Ag$_2$AlBS$_4$ in I$\bar{4}$, No. 82 / hybrid DFT (HSE06) / calculated minimum direct energy gap: 3.42 eV
CaSnO3 in R-3 / hybrid DFT (HSE06) / calculated minimum direct energy gap: 5.06 eV